First-principles data

Hf₃Pt₃In₂Sb (space group Imm2), neutral V_{In} center, In-rich by r²SCAN -> defect formation energy 3.01 eV
KBa₁₂Sr₃Ir₈Ta₈O₄₈ (space group F4̄3m), neutral V_{O} center, O-rich by GGA-PBEsol -> defect formation energy 4.36 eV
MgZr2N (space group P63/mmc), neutral N vacancy, N-rich by r²SCAN -> defect formation energy 4.40 eV
NaLiAl₂O₄ (space group P2/m), neutral V_{O} center, O-rich by r²SCAN -> defect formation energy 7.29 eV
CaSc₄Al₆O₁₆ (space group C2/m), neutral V_{O} center, O-rich by r²SCAN -> defect formation energy 6.68 eV
Ba₂In₂Ta₂O₉ (space group P3̄m1), neutral V_{In} center, In-rich by r²SCAN -> defect formation energy 0.28 eV
RbZnHTe (space group P21/m), neutral Zn vacancy, Zn-rich by r2SCAN+rVV10 -> defect formation energy 0.57 eV
sodalite-type Sr₄Al₆WO₁₆ (space group I4̄3m), neutral V_{O} center, O-rich by r²SCAN -> defect formation energy 4.71 eV
Mn8Sb16O33 (space group P1), neutral O vacancy, O-rich by r2SCAN+U -> defect formation energy 0.48 eV
La₂AuSb₄ (space group P4̄m2), neutral V_{Sb} center, Sb-rich by r²SCAN -> defect formation energy 1.07 eV
La₂ZnO₂Te₂ (space group P4₂/nmc), neutral V_{Zn} center, Zn-rich by r²SCAN -> defect formation energy 2.41 eV
Li₄Mg₂SiSe₂ (space group P3̄m1), neutral V_{Se} center, Se-rich by r²SCAN -> defect formation energy 4.84 eV
CsWS₃ (space group Immm), neutral V_{W} center, W-rich by r2SCAN+rVV10 -> defect formation energy 2.84 eV
Ce2AlN3 (space group C2/c), neutral N vacancy, N-rich by r²SCAN -> defect formation energy 3.39 eV
SrLaCuS3 (space group Pnma), neutral S vacancy, S-rich by r²SCAN -> defect formation energy 4.11 eV
Be₃ScN₃ (space group P6₃/mmc), neutral V_{N} center, N-rich by r²SCAN -> defect formation energy 4.27 eV